the gas-phase reaction ReCp(CO)2(OH2) → ReCp(CO)2 + H2O was studied in CCSD(T)//PBE0-D3(BJ) (remark: not checked against measurements), where its bond dissociation enthalpy at 298 K equals 97.6 kJ/mol. an isolated pair of neutral Ar and Pd atoms (lowest electronic state found, relative to the separate atoms) was studied in scalar-relativistic PBE0 (remark: not checked against measurements), where its E_int at R = 2 Å equals 0.897 eV, its E_int at R = 2.2 Å equals 0.199 eV and its E_int at R = 2.4 Å equals -0.016 eV. A surface N atom (bonded to 2 H and Si, and to B of the adsorbate; donating an H bond to N; 0.1 Å above the adsorbate-free surface's top heavy atom) beside intact adsorbed BCl3 on Si(100)-(2×1), with one NH2 and one H on each dimer, and every NH2 on the same side of the row (coverage 0.85 per nm²) was studied in r2SCAN ΔSCF on r2SCAN+rVV10 geometries (remark: its lab check passed, but had no case like this), where its N 1s core ionization energy (relative to the vacuum level of the surface with no adsorbate, calibrated using one experimental peak) equals 404.43 eV. Within r2SCAN+rVV10 on rescaled r2SCAN geometries, hydrogen trapped by the tantalum vacancy in tantalum carbide (Ta₂C) [P-3m1, trigonal] (H adjacent to 3 Ta, relative to the vacancy-free host and H₂ gas, pure Ta as reservoir for the removed Ta) (remark: not checked against measurements) is found to have an energy of solution ΔE_sol (ZPE not included) of 4.44 eV and an energy of dissolution (r2SCAN ZPVE included) of 4.51 eV. Within r2SCAN+rVV10, 6-atom Cu cluster on the unpassivated (001) surface of β-Mo₂N-type tetragonal W₂N (lowest-energy geometry found, no chemical reaction with the support) (remark: this method missed its lab check; the program warned about an electronic state; the slab's magnetism may be an artefact; the surface is metastable, as it has a lower form; the flat form isn't level) is found to have an energy gain per atom on clustering of isolated adatoms (positive if clustering is favorable) of 0.09 eV and an energy to remove one atom from the cluster as an isolated adatom of -0.01 eV. the dissociative attachment reaction e⁻ + Sn(O₂CH)₂(g) → Sn(O₂CH)⁻(g, rearranged) + O₂CH(g) was studied in B2GP-PLYP-D3(BJ)//ωB97X-D3(BJ) (remark: not checked against measurements), where its minimum energy thermochemically required for the reaction at 0 K equals 3.46 eV. Within RPBE, N in fcc Ir at the Σ = 11 symmetric tilt boundary, GB plane (113), rotation axis [1-10] (one segregated atom for every 0.86 nm² of boundary) (remark: only its sign in r2SCAN was checked against measurements) is found to have a Rice-Wang ΔW_sep per solute, no solute migration to a better surface site after cleavage (< 0 embrittling) of -2.96 eV. Within rev-vdW-DF2, SiBrCl* → SiCl* + Br* on the Si-terminated NbSi₂(10-12) surface (remark: the saddle has no imaginary mode on a rigid slab; the surface itself rearranges) is found to have a silicon-bromine distance in the activated complex (bond being broken) of 2.78 angstrom, a net QTAIM charge on the adsorbate in the transition state of -0.50 e and a ΔE_ZPE‡ for the forward reaction of 0.00 eV. A Ru-on-Pb substitution in tetragonal perovskite PbTiO₃ was studied in DD-RSH-CAM, where its closest ruthenium–oxygen distance, charge state -1 equals 2.06 angstrom, its off-center displacement of Ru (charge state -1) equals 1.66 angstrom, its closest ruthenium–oxygen distance, charge state -2 equals 2.05 angstrom and its off-center displacement of Ru (charge state -2) equals 1.54 angstrom. gaseous TiF(NH2) (name: amidofluorotitanium) was studied in binary-encounter-Bethe (BEB) theory on Hartree-Fock orbitals with an ωB97M-V threshold (remark: not checked against measurements; Hartree-Fock's electronic state may differ from DFT's), where its electron collisional ionisation rate coefficient in a Maxwellian plasma with kT_e = 2 eV equals 4.2e-16 m³/s, its electron collisional ionisation rate coefficient in a Maxwellian plasma with kT_e = 3 eV equals 2.2e-15 m³/s, its electron collisional ionisation rate coefficient in a Maxwellian plasma with kT_e = 5 eV equals 1.1e-14 m³/s and its electron collisional ionisation rate coefficient in a Maxwellian plasma with kT_e = 10 eV equals 5e-14 m³/s. Within LAK on r2SCAN geometries, an H atom (neighbours Zn at 1.67 Å (which has 3 O), Zn at 1.69 Å (3 O); nearest O at 2.77 and 2.90 Å) at an O vacancy holding two H (charge +2; as one H on metal and a hydroxyl; the missing O was bonded to 1 In and 3 Zn; nearest metals Zn at 1.9 Å, Zn at 2.0 Å, Zn at 2.4 Å, In at 2.6 Å and Ga at 3.1 Å) in amorphous In-Ga-Zn oxide (In:Ga:Zn = 1:1:4) (remark: such values missed their lab check, which had only other elements; a learned potential made the glass) is found to have a C_Q (e²qQ/h) of ²H of 0.052 MHz and a η (EFG) of 0.72. Within LAK on r2SCAN geometries, an O atom (neighbours Ga at 1.84 Å (which has 4 O), Ga at 1.84 Å (3 O), Zn at 2.09 Å (5 O); 2.59 Å from the defect) at an O vacancy (charge +1; the missing O was bonded to 1 In, 1 Ga and 2 Zn; nearest metals Ga at 1.6 Å, Zn at 1.8 Å, In at 2.6 Å, Zn at 2.8 Å and Ga at 3.4 Å) in amorphous In-Ga-Zn-O (In:Ga:Zn = 1:3:2) (remark: not checked against measurements; a learned potential made the glass; this form is never the stable one in HSE06) is found to have an isotropic hyperfine interaction constant of the ¹⁷O nucleus of -34.8 MHz, a ¹⁷O hyperfine coupling Axx (smallest-magnitude principal value) of -23.1 MHz, a principal ¹⁷O hyperfine coupling constant of intermediate magnitude of -23.2 MHz and a principal ¹⁷O hyperfine coupling constant of largest magnitude of -58.2 MHz. Within PBEsol on HSE06 geometries, a F-on-C substitution in zinc-blende SiC (3C polytype, charge +2, spin 1/2, about C3v symmetry, nucleus: F with 1 Si at 1.82 Å, part of the defect, 2.35 Å from the atom with the most spin) (remark: probably depends on the cell's size) is found to have a net spin within the atom's Voronoi cell of 0.041 electrons. Within ωB97M-V//ωB97X-D3(BJ), the gas-phase dissociation TiCl3(NHtBu)⁻ → TiCl3⁻ + NHtBu (remark: not checked against measurements) is found to have a dissociation energy at 0 K of 3.38 eV. the gas-phase ligand exchange MoO2Br2 + Al(N(CH3)2)3 → MoO2(N(CH3)2)Br + Al(N(CH3)2)2Br was studied in collision theory for hard spheres 5 Å across (remark: not checked against measurements; no saddle was found, and the real rate may be far lower; one step's saddle wasn't found in DFT; the pair may be trapped as a complex), where its log10 k∞ at 100 °C (upper limit, k∞ in cm³ molecule⁻¹ s⁻¹) equals -9.7, its log10 k∞ at 200 °C (upper limit, k∞ in cm³ molecule⁻¹ s⁻¹) equals -9.6, its log10 k∞ at 300 °C (upper limit, k∞ in cm³ molecule⁻¹ s⁻¹) equals -9.6 and its log10 k∞ at 400 °C (upper limit, k∞ in cm³ molecule⁻¹ s⁻¹) equals -9.5. The reaction [C2H6N]* + Ru(chd)(CO)3 → [C2H6N]Ru(chd)(CO)2* + CO (Ru(chd)(CO)3 = tricarbonyl(1,3-cyclohexadiene)ruthenium) at a full inhibitor layer of bis(dimethylamino)dimethylsilane (bound by SiMe2(NMe2)2 → SiC4H12N* + C2H6N*; 1.1 per nm²) on clean TiN(100) surface (1.78 nm² supercell) was studied in rev-vdW-DF2//r2SCAN+rVV10 (remark: not checked against measurements; its electronic state is in doubt), where its reaction energy from the separated reactants to the adsorbed products equals 0.69 eV and its energy of the separated products relative to the separated reactants equals 0.80 eV.